Computed values

compound & symmetry & method & remark & magnetic moment per atom [μB per atom] \\
\hline
Al$_3$Cu$_2$Mn$_2$Cr$_3$Si$_8$ & P4/mmm & DFT (r2SCAN) & - & 0.00 \\
cubic spinel Zn$_2$GeO$_4$ & - & DFT (r2SCAN) & - & 0.00 \\
Pd$_4$Cu$_6$Po$_4$Te$_7$ & P$\bar{3}$m1 & DFT (r2SCAN) & - & 0.00 \\
GaLi$_2$GeO$_3$N & Pmn2$_1$ & hybrid DFT (HSE06) & - & 0.00 \\
BePt4S5 & P-4m2 & DFT (r2SCAN) & - & 0.00 \\
ordered BeTe$_{0.8}$Se$_{0.2}$ & R3m & r2SCAN+rVV10 & - & 0.00 \\
LiBe5(NO2)F12 & P1 & r2SCAN+rVV10 & - & 0.00 \\
Sc$_2$PdCaLi$_2$Na$_4$O$_8$ & P$\bar{1}$ & r2SCAN+rVV10 & - & 0.00 \\
Ni9In6Ga2Sn & P6/mmm & DFT (r2SCAN) & - & 0.00 \\
Li2AlNbO4 & P63/mmc & DFT (r2SCAN) & - & 0.00 \\
GeBr$_2$Cl$_2$ & F$\bar{4}$3m & r2SCAN+rVV10 & - & 0.00 \\
lithium chromium vanadium oxide Li$_4$CrV$_3$O$_8$ & R$\bar{3}$m & r2SCAN+U & - & 0.00 \\
CdGe$_6$Te$_7$ & R3m & r2SCAN+rVV10 & - & 0.00 \\
Ni-Au compound NiAu$_6$ & R$\bar{3}$m & DFT (r2SCAN) & - & 0.07 \\
TiAlBO$_5$ & P2$_1$/c & r2SCAN+U & - & 0.00 \\
DyMgGa & P-62m & DFT (r2SCAN) & 4f moments left out & 0.00 \\
ScSiS$_3$ & R$\bar{3}$ & r2SCAN+rVV10 & - & 0.00 \\
MnFeNi6 & P4/mmm & DFT (r2SCAN) & - & 1.36 \\
lithium oxide Li$_2$O & I4$_1$/amd & DFT (r2SCAN) & - & 0.00 \\
YGeSi & Cmcm & rev-vdW-DF2 & - & 0.00 \\
In6GaSnO12 & R-3 & DFT (r2SCAN) & - & 0.00 \\
Na2InBi & Fm-3m & r2SCAN+rVV10 & - & 0.00 \\
tantalum niobium oxide Ta$_6$Nb$_4$O$_7$ & P4/mmm & DFT-PBEsol & - & 0.00 \\
HoCo2CuB2 & Cmmm & DFT (r2SCAN) & 4f moments left out & 0.00 \\
barium copper oxide BaCu$_6$O$_4$ & Pnna & r2SCAN+U & - & 0.00 \\
Ba3LaBi3 & R3c & hybrid DFT (HSE06) & - & 0.00 \\
Ni4BeSi & C2/m & DFT (r2SCAN) & - & 0.00 \\
BeSiP$_2$ & Pca2$_1$ & DFT (r2SCAN) & - & 0.00 \\
cesium silver vanadium selenide Cs$_2$AgVSe$_4$ & Ibam & r2SCAN+rVV10 & - & 0.00 \\
zinc cobalt rhodium oxide ZnCoRhO$_4$ & Imma & DFT (r2SCAN) & - & 0.00 \\
In4GaP5 & C2 & hybrid DFT (HSE06) & - & 0.00 \\
Cs4Li2WNiAs4 & I222 & r2SCAN+rVV10 & - & 0.00 \\